Cs4AuCuAs2 in C2/m, neutral Cu vacancy, 32-atom cell
functional: r²SCAN
mean outward shift of the defect site's first shell of neighbours: 0.083 Å
largest shift of a host atom: 0.181 Å

RaWF6(11-20) in R-3m, rhombohedral, 3.8 Å film
functional: r²SCAN
work function: 3.4 eV

Li2SrSe2 in P-3m1, trigonal
functional: HSE06
calculated widest gap near the Fermi level: 3.838 eV
calculated gap between filled and empty levels: 3.838 eV

RbNbO3 in R3m, rhombohedral
functional: r²SCAN
mean electron effective mass: 1.21 m_e

Sc2Te3 in R-3, rhombohedral
functional: r²SCAN
calculated smallest direct gap: 0.680 eV

HfNb2B4 in Immm, orthorhombic
functional: PBEsol
elastic Debye temperature: 743.9 K

K2NiF4-type Sr2RuO4, substitutional K on the Sr site, 1 in 10
functional: HSE06
substitution energy: 3.4 eV

Hf4Rh3Zn in I4/mmm, tetragonal, substitutional Ir on the Rh site (14-fold site), 1 in 12
functional: r²SCAN
density of states within about 0.4 eV of the Fermi level: 0.617 states/eV per atom

Ta4NbC4(001) in I4/m, tetragonal, 6.7 Å film
functional: r²SCAN+SOC
work function: 3.5 eV

V3CrSe8 in R-3m, rhombohedral
functional: SCAN+rVV10
net magnetic moment: 0.5 μB/atom

SrLaCoH6 in F-43m, cubic, neutral vacant La site, 36-atom cell
functional: r²SCAN-L
remark: doubtful
net spin moment of the cell: 4.867 μB

CaPd4Ga6 in P-6m2, hexagonal, substitutional Al on the Ga site (11-fold site), 8.33% Al
functional: r²SCAN+D3(BJ)-ATM
density of states within about 0.4 eV of the Fermi level: 0.325 states/eV per atom

lithium niobate-type MgTiO3, substitutional Mn on the Ti site, 25% Mn
functional: TASK
net spin moment of the cell: 3 μB
largest spin moment on one atom: 3.025 μB

Zr2Ti2C3(001) in C2/m, monoclinic, 10.5 Å film
functional: HSEsol
remark: doubtful: it includes the strain energy of another functional's geometry
surface energy: 2.3 J/m2

Sr3SSe2(11-20) in P-3m1, trigonal, 4.3 Å film
functional: PBEsol
surface energy: 0.7 J/m2

LaO2 in P-1, triclinic
functional: PBEsol
volume: 16 Å³/atom